DFT results

the study of adsorption in HSE06 (starting from r²SCAN's structures) run on CsMo6Se7 (R-3), (10-11) surface (remark: at this coverage) finished: adsorption energy E_ads of H at the HSE06 level = 0.02 eV, ΔE_ads(OH) at the HSE06 level = 0.388 eV, HSE06 adsorption energy difference E_ads(H) − E_ads(OH) = -0.37 eV
the study of adsorption in HSE06 (starting from r²SCAN's structures) run on Nb3Te2 (I4/mmm), (001) surface plane finished: adsorption energy E_ads of H at the HSE06 level = 0.28 eV, adsorption energy E_ads of N at the HSE06 level = 2.29 eV, HSE06 adsorption energy difference ΔE_H* − ΔE_N* = -2.01 eV
the study of adsorption in HSE06 (starting from r²SCAN's structures) run on NiIr3B3 (R-3), (0001) surface finished: adsorption energy E_ads of H at the HSE06 level = -0.68 eV, adsorption energy E_ads of S at the HSE06 level = -1.534 eV, HSE06 adsorption energy difference ΔE_H* − ΔE_S* = 0.85 eV
the study of adsorption in HSE06 (starting from r²SCAN's structures) run on SSn3Zr5 (P63/mcm), (11-22) surface plane finished: adsorption energy E_ads of H at the HSE06 level = -1.22 eV, adsorption energy E_ads of N at the HSE06 level = -2.43 eV, HSE06 adsorption energy difference ΔE_H* − ΔE_N* = 1.22 eV
the study of adsorption in HSE06 (starting from r²SCAN's structures) run on Zr2PbC (P63/mmc), (0001) surface finished: adsorption energy E_ads of H at the HSE06 level = -1.582 eV
the study of adsorption in HSE06 (starting from r²SCAN+rVV10's structures) run on InRh3Se2Sn (R-3m), (0001) surface plane, slab: large (remark: at this coverage) finished: adsorption energy E_ads of H at the HSE06 level = -0.65 eV
the study of adsorption in HSE06 (starting from r²SCAN's structures) run on B6Nb4Ta (Cmmm), (010) surface plane (remark: on one of two sides that nearly tie) finished: adsorption energy E_ads of H at the HSE06 level = -1.26 eV
the study of adsorption in HSE06 (starting from r²SCAN's structures) run on Na2CuP (Cmcm), (100) surface (remark: at this coverage) finished: adsorption energy E_ads of H at the HSE06 level = 0.91 eV